Calculated properties

The reaction O-H* + HfCl4 → O-HfCl3* + HCl at a full inhibitor layer of butylphosphonic acid (bound by BuPO3H2 + OH* → PC4H10O3* + H2O; 5.4 per nm²), less one molecule per cell, on amorphous Al2O3 with 7.2 OH per nm² (1.11 nm² cell) was studied in r2SCAN+rVV10 (remark: not checked against measurements; one patch of a glass that a learned potential made; the reference layer relaxed to a lower form; the slab has a lower form), where its energy of the separated products relative to the separated reactants equals 0.22 eV.
Within r²SCAN, an In atom (with a share of the trapped electrons; neighbours O at 2.11, 2.11, 2.35 and 2.43 Å; nearest metal Ga at 2.74 Å; 2.82 Å from the defect) at interstitial H (charge -1; as a hydroxyl; nearest metals In at 2.5 Å, In at 2.7 Å, Zn at 2.7 Å, In at 2.8 Å and Ga at 3.0 Å) in amorphous In-Ga-Zn oxide (In:Ga:Zn = 2:1:1) (remark: not checked against measurements; a learned potential made the glass; metals trap two of the electrons, and in HSE06 such forms are almost never as stable as charge +1; includes a lasting rearrangement of the glass; without the cell's charged background, about 0.2 eV higher per unit of positive charge; with the core hole its sign may differ) is found to have an initial-state In 1s binding energy relative to the average for indium in the defect-free film of 0.51 eV and an initial-state In 1s core-level binding energy shift relative to the same atom in the defect-free structure of 0.27 eV.